DFT results

LAK on r²SCAN geometries predicts that an O atom (bonded to 2 In and 2 Zn; 3.95 Å from the defect) at interstitial H (charge -1; as a hydroxyl; nearest metals Zn at 2.3 Å, Ga at 2.3 Å, In at 2.6 Å, Ga at 2.7 Å and Ga at 3.2 Å) in amorphous InGaZnO₄ (remark: such values missed their lab check; a learned potential made the glass; it may ionize in a larger cell; metals trap two of the electrons, and in HSE06 such forms are almost never as stable as charge +1; includes a lasting rearrangement of the glass; the sign means little, as η is near 1) has a quadrupole coupling C_Q of ¹⁷O of -1.90 MHz.

r²SCAN predicts that an O atom (bonded to 3 In and 1 Zn at 1.98 to 2.17 Å) in amorphous In-Ga-Zn oxide (In:Ga:Zn = 3:1:2) (defect-free, quenched sample 6) (remark: such values missed their lab check; a learned potential made the glass) has a quadrupole coupling C_Q of ¹⁷O of 1.05 MHz and a field-gradient asymmetry η of 0.37.